DFT results

[PBEsol] CaAl2C2 (space group P-3m1): mean electron mass = 0.38 electron masses
[r²SCAN] Rb2Au2SeS3 (space group Amm2): mean electron mass = 0.66 electron masses
[OFR2] Zn₂Mg₃S₄Te (space group P1, triclinic): mean electron mass = 0.22 electron masses
[r²SCAN] CaSr₅As₄P₂ (space group Amm2, orthorhombic): mean electron mass = 0.22 electron masses
[r²SCAN] Hf₂PbCaO₆ (space group Imm2, orthorhombic) (remark: doubtful): mean electron mass = 0.53 electron masses
[HLE16] MgCdSn2As4 (space group I-4): mean electron mass = 0.06 electron masses
[rMS-RPBEl] MgSiO₃ (space group R3c, rhombohedral): mean electron mass = 0.42 electron masses
[BEEF-vdW] PbCdTe₂ (space group R3m, rhombohedral): mean electron mass = 0.20 electron masses
[rMS-RPBEl] Al₃PAs₂ (space group Imm2, orthorhombic) (remark: doubtful): mean electron mass = 0.32 electron masses
[mBEEF] LiCuGa2O4 (space group P-6m2): mean electron mass = 0.39 electron masses
[r2SCAN+D3(BJ)-ATM] Al₂MgGeO₆ (space group R3, rhombohedral): mean electron mass = 0.42 electron masses
[r²SCAN] GdSH (space group P6₃/mmc, hexagonal): mean electron mass = 0.61 electron masses
[PBEsol] SiSe₂O₆ (space group P2₁/c, monoclinic) (remark: doubtful): mean electron mass = 1.33 electron masses
[BEEF-vdW] ZnCd₆S₇ (space group R3m, rhombohedral): mean electron mass = 0.14 electron masses
[PBEsol] Zn6TaV3O16 (space group Cm) (remark: doubtful): mean electron mass = 3.88 electron masses
[r²SCAN] AuCs₂I (space group R-3m, rhombohedral): mean electron mass = 0.43 electron masses
[PBEsol+D3(BJ)] Rb₄HClBr₂ (space group P2/m, monoclinic) (remark: doubtful): mean electron mass = 1.35 electron masses
[LDA] Sn₂Ge₂SeS₂Te (space group Pm, monoclinic): mean electron mass = 0.48 electron masses
[LDA] CuAgAl2Se2Te2 (space group P1): mean electron mass = 0.11 electron masses
[r²SCAN] RbClF₆ (space group R-3m, rhombohedral) (remark: doubtful): mean electron mass = 3.00 electron masses
[PBEsol] Bi₂Mg₂O₇ (space group C2/m, monoclinic): mean electron mass = 0.19 electron masses
[r²SCAN] CdMgO₂ (space group C2/c, monoclinic): mean electron mass = 0.27 electron masses
[PBEsol] BaSe₂Te (space group Cc, monoclinic) (remark: doubtful): mean electron mass = 0.40 electron masses
[r2SCAN+D3(BJ)] ScIn₂BiTe₆ (space group Cm, monoclinic): mean electron mass = 0.27 electron masses